DFT results

Cu (space group Fm-3m), cleavage through a sheet of interstitial H in the (100) plane, 3.92 H per nm² or 1 per 4 primitive cells of the plane, neutral cell, cut between atomic planes 1.79 Å apart by PBEsol on rescaled r2SCAN geometries (remark: not checked against measurements) -> relaxed work of separation (both faces together) 3.25 J/m²